Calculations on a C atom (in C4H11N2Sb; bonded to 3 H and N; C-N 1.47 Å; one of 2 alike) of the adsorbed product of the step O-Sb(NMe2)2* + H → O-Sb(NMe2)(NMeCH2)* + H2 (earlier: Sb(NMe2)3 binds at O-H and loses NMe2 as HNMe2) on α-cristobalite SiO2(101) with 4.9 single silanols per nm² (coverage 0.61 per nm²) with PBEsol ΔSCF on r2SCAN+rVV10 geometries (remark: not checked against measurements; the product may have lower forms; less sure, as electrons probably drifted into a level that the hole pulls down) yield a core-level C 1s binding-energy shift (relative to C bonded to 3 H and N in gaseous Sb(NMe2)3) of 0.39 eV.